First-principles data

gaseous BMeEt⁺, singlet, cation of: ethyl(methyl)boron by ωB97X-D3(BJ) => Hirshfeld charge on the B atom 0.50 e, Hirshfeld charge on the methyl ligand 0.23 e, Hirshfeld charge on the ethyl ligand 0.27 e
gaseous BFI2⁺, doublet, rearranged, cation of: fluorodiiodoborane by ωB97X-D3(BJ) => Hirshfeld charge on the B atom 0.25 e, Hirshfeld charge on the F atom -0.05 e, Hirshfeld charge on each I atom 0.40 e, Hirshfeld spin population on the B atom 0.01, Hirshfeld spin population on the F atom 0.00, Hirshfeld spin population on each I atom 0.49